Computed values

Task: estimate the r2SCAN+SOC result for CuRb2Br5 (space group I4mm).
Answer: SOC-induced valence-band spin splitting 63 meV, k-linear spin-splitting coefficient of the valence band 0.32 eV Å and spin splitting ΔCB 19 meV

Q: What does DFT (r2SCAN) give for Pu2BaRb2O7 (space group I4/mmm)?
A: The electron effective mass for density of states calculations is 17 m0, the conduction-band effective DOS at 300 K is 1.8e+21 per cm³, the splitting between the lowest CB and the next like-spin CB is 0.01 eV, the energy separation to the opposite-spin conduction band minimum is 0.00 eV, the effective hole mass is 4.6 m0 and the hole DOS mass mdh is 6.3 m0.